BGaP2 (R3m) was studied in PET-OMat-S (machine-learned potential), where its elastic constant C44 equals 67.15 GPa, its Poisson's ratio νH in the Hill approximation equals 0.219, its estimated Vickers hardness (empirical correlation) equals 10.88 GPa, its polycrystalline P-wave velocity equals 7.370 km s⁻¹, its aggregate shear-wave velocity VS equals 4.422 km s⁻¹ and its Debye temperature (elastic) equals 577.3 K.

Within MACE-MPA-0 (machine-learned potential), WSiC2 (P-4m2) is found to have an elastic constant C44 of 74.28 GPa, a Poisson's ratio νH in the Hill approximation of 0.343, a polycrystalline P-wave velocity of 5.872 km s⁻¹, an aggregate shear-wave velocity VS of 2.869 km s⁻¹ and a Debye temperature (elastic) of 423.9 K.

In experiments on TiN (Fm-3m), the C44 is 163 GPa (cubic), the Poisson's ratio is 0.25, the longitudinal speed of sound is 9.4 km/s (Brillouin scattering), the transverse speed of sound is 5.72 km/s (Brillouin scattering) and the Debye temperature is 636 K (B1, calorimetric, computed per mole of metal atoms only, low-temperature specific heat). Within DFT (PBEsol), osbornite (TiN) is found to have an elastic constant C44 of 170.9 GPa, a Poisson's ratio νH in the Hill approximation of 0.227, a polycrystalline P-wave velocity of 10.15 km s⁻¹, an aggregate shear-wave velocity VS of 6.032 km s⁻¹ and a Debye temperature (elastic) of 945.5 K.

Sn2GeSi (P-4m2) was studied in PET-MAD-S 1.6 (machine-learned potential), where its elastic constant C44 equals 31.61 GPa, its Poisson's ratio νH in the Hill approximation equals 0.304, its estimated Vickers hardness (empirical correlation) equals 3.663 GPa, its polycrystalline P-wave velocity equals 4.162 km s⁻¹, its aggregate shear-wave velocity VS equals 2.207 km s⁻¹ and its Debye temperature (elastic) equals 241.3 K.